| Formula | Space group | Theory | Result |
|---|---|---|---|
| Ca2Pd2O5 | R-3m, No. 166 | r2SCAN | density 5.04 g/cm³; energy above competing phases 293 meV/atom; cohesive energy 4.48 eV/atom; states at Fermi level 0.44 per eV per atom |
| CoAl2 | Fddd, No. 70 | r2SCAN | formation energy -0.34 eV/atom |